DFT results

According to r2SCAN, F at the bcc Mo Σ11 (332)[1-10] symmetric tilt boundary (preferred segregation site, areal solute density 1/0.93 nm⁻²) has a solute-to-nearest-Mo distance for the F solute of 2.15 Å, a Bader charge of the fluorine solute of -0.81 e and a V_Voronoi of the F solute of 12.3 Å3.
At the r2SCAN level, F at the coincidence interface of Mo(110) with N-terminated TiN(111) (most stable site, one solute atom per 0.98 nm², matched at 14:13 surface cells, rotated by 0.8°, TiN strained by 0.2% and -2.7%) (remark: an idealized interface, with no sites tried inside the TiN) shows a solute-to-nearest-Mo distance for the F solute of 2.07 Å, a solute-to-nearest-N distance for the F solute of 2.62 Å, a Bader charge of the fluorine solute of -0.75 e and a V_Voronoi of the F solute of 14.1 Å3.